The reaction NH2* + H* → NH3(g) (recombinative desorption) at two neighbouring top atoms (In-NH2 and In-H) on InN(0001) surface with spectator H adatoms away from the reaction site (H on three top atoms in four, 1.30 nm² cell) was studied in RPBE//r2SCAN+rVV10 (remark: not checked against measurements; the surface rearranged as it relaxed), where its energy of reaction to the separated products equals 0.53 eV.
cyclo[CH₂CH₂CH₂CH₂CH₂CH₂]_ads → cyclo[CH₂CH₂CH₂CH₂CH₂CH]_ads + H_ads at the platinum (111) surface was studied in rev-vdW-DF2 (remark: not checked against measurements), where its energy of reaction with all species adsorbed separately equals -0.10 eV.
The etch step *Al + *OH + HF(g) + H2O(g) → *Al-F + H2O(g) + H2O(g) (HF turning OH into H2O, with H2O as the proton's relay) on OH-terminated α-Al₂O₃(0001) (hydroxylated, 15.3 bridging groups per nm²) (1.37 nm² cell) was studied in r2SCAN+rVV10 (remark: not checked against measurements; a surface atom is also pulled from its site), where its reaction energy from the separated reactants to the separated products equals 1.91 eV and its energy change from the separated reactants to the products as adsorbed, desorption not included equals -0.14 eV.
Within r2SCAN+rVV10//rev-vdW-DF2, the reaction NiCl₂* → NiCl* + Cl* on Ni/Si-terminated NiSi(111) precovered with 6.9 Cl per nm² (1.16 nm² cell) (remark: this method puts whole depositions too far uphill; the layer rearranges into a higher form than its reference, and a lower one may exist) is found to have an energy of reaction with all species adsorbed separately of -0.44 eV.